amorphous InGaZnO4, O atom (bonded to 1 In, 1 Ga and 1 Zn; 3.73 Å from the defect) at an O vacancy (charge 0; the missing O was bonded to 1 In and 3 Zn; nearest metals In at 1.5 Å, Zn at 2.0 Å, Zn at 2.1 Å, Zn at 2.2 Å and Ga at 3.9 Å)
functional: HSE06 on r2SCAN geometries
remark: such values missed their lab check; a learned potential made the glass
C_Q (e²qQ/h) of ¹⁷O: 3.70 MHz